Simulation summary

Within ωB97M-V//ωB97X-D3(BJ), gaseous 1,4-C6H4(NH2)2 (name: 1,4-diaminobenzene) is found to have a change in the cation's energy on relaxing from the neutral's geometry of -0.59 eV.
Within DFT (LDA), an AbA-CaC-stacked bilayer of Janus H-WSTe (Te-W-S, bottom to top) on WSe2 (stacking listed bottom to top, anions in uppercase, layers strained to a common in-plane lattice constant) (remark: not checked against measurements) is found to have a valence band maximum relative to the vacuum above of -6.022 eV and a conduction band minimum relative to the vacuum above of -4.969 eV.
the gas-phase dissociative electron attachment e⁻ + Mo(NtBu)2H2 → Mo(NtBu)2H⁻ + H was studied in ωB97M-V//ωB97X-D3(BJ) (remark: not checked against measurements; a ground state's spin is unsure), where its thermochemical threshold energy at 0 K equals 1.65 eV.
Within r2SCAN+rVV10, the reaction Hf(NMe2)4 → Hf(NMe2)3* + NMe2* (Hf(NMe2)4 = tetrakis(dimethylamido)hafnium) at a full inhibitor layer of thiophene (bound by thiophene → C4H4S*; 2.5 per nm²) on clean Ru(0001) surface (lateral cell area: 1.57 nm²) (remark: not checked against measurements; from a constrained structure, not a true saddle) is found to have a transition-state energy (relative to the separated reactants) of 1.63 eV, an activation barrier (from the adsorbed state) of 2.67 eV and a shift of the transition-state energy by the inhibitor (inhibited less uninhibited surface, each at its best site) of 4.83 eV.
Within LAK on r2SCAN geometries, an O atom (bonded to 1 In and 2 Ga at 1.81 to 2.08 Å) in low-density amorphous InGaZnO4 (5.24 g/cm³) (sample 6, generated by quenching, no defect introduced) (remark: such values missed their lab check; a learned potential made the glass) is found to have a quadrupole coupling C_Q of ¹⁷O of 4.73 MHz.
Within rev-vdW-DF2, Ti(CH3)I3 adsorbed on Al-terminated Al3Ti(110) is found to have a longest Ti-I bond length within the adsorbate of 2.89 Å.
interstitial O in a stack of amorphous HfO2 between TaN(001) electrodes with 4.8 more O per nm² (1.9 Å from the electrode's outer plane at interface 2, 8.0×10¹³ per cm²) was studied in hybrid DFT (HSE06) (remark: one site in one model; includes a wider rearrangement of the stack; not checked against measurements), where its formation energy at the electrode's Fermi level (against O2 molecules) equals -2.53 eV.
Within PBE0-D3(BJ)//ωB97X-D3(BJ), the gas-phase ion-pair formation e⁻ + MoCl3(OtBu) → MoCl3⁻ + OtBu⁺ (rearranged) + e⁻ (remark: not checked against measurements) is found to have a thermochemical threshold energy at 0 K of 6.92 eV.